Computed values

- Po3TeCl4 [Cm, no. 8]: rev-vdW-DF2 hole mass (harmonic mean over directions) 1.410 m_e